Computed values

r2SCAN meta-GGA run on ruthenium at the Σ7 (111) twist grain boundary in fcc Cu, substitutional (Cu replaced), solute loading 2.58 atoms per nm² (remark: the solute's site lies off the boundary plane; the solute changed the boundary's structure) finished: shortest Ru–Cu interatomic distance = 2.54 angstrom, net Bader charge of the Ru solute atom = -0.24 e, segregation-induced normal expansion of the grain boundary, relative to the undecorated boundary = 0.03 angstrom